Calculated properties

MS0 gives LuScH₂Br₄ in P-6 a calculated band gap of 3.44 eV.
PET-MAD-S 1.6 (machine-learned potential) gives TaNb₇ in Immm (remark: without LO-TO splitting) a highest zone-center phonon of 188 cm⁻¹.